DFT results

| Crystal | Symmetry | System | Method | Remark | Near-Fermi-level density of states (DOS, window half-width ≈ 0.4 eV) [states/eV per atom] |
|---|---|---|---|---|---|
| Rh12Ce4Si | Im-3m | - | r²SCAN+rVV10 | - | 0.897 |
| Y2ZrPd9 | P4/mmm | In substituting for Pd (site 4 of 4), 1 in 18 | r²SCAN | - | 0.186 |
| SnAlV6 | Pm-3 | Vac_Sn (q = 0) center, supercell size: 32 atoms | TASK | doubtful: the average over energy may be far from the value at the Fermi level itself, and can even change the other way | 1.352 |
| Y5Te | P4/mmm | - | r²SCAN | - | 1.298 |
| Ni3CaO4 | Pm-3n | V_O (q = 0) center, supercell size: 32 atoms | r²SCAN | - | 0.379 |
| CuCa2N2 | I4/mmm | Ca_i (q = 0) center, supercell size: 25 atoms | LDA | doubtful: the average over energy may be far from the value at the Fermi level itself, and can even change the other way | 0.556 |
| AlW2Ti2C3 | P63mc | B_C center (site 1 of 3), x_B = 16.7% | OFR2 | - | 0.260 |
| InMg2SrGe | I4mm | - | TM | - | 0.297 |
| Co6WTa3 | P1 | - | HSE06 | - | 0.525 |
| Ti6O | P-31c | - | r²SCAN | - | 0.743 |
| SnPt6Nb | P4/mmm | V_Pt (q = 0) center (next to 4 Nb and 8 Pt), supercell size: 32 atoms | PBEsol | - | 0.573 |
| Ga2CuAu4 | Pbam | Ga_Cu (q = 0) center, supercell size: 28 atoms | PBEsol | - | 0.281 |